DFT results

orthorhombic Ga3 Hf2 Zn3 (space group Pmmm)
functional: DFT (r2SCAN)
EFG Vzz (Hf): -1.10 ×10²¹ V/m²
η of the EFG at Hf: 0.56
magnitude of the Hf quadrupole coupling constant: 90.0 MHz
highest NQR transition frequency for Hf: 18.7 MHz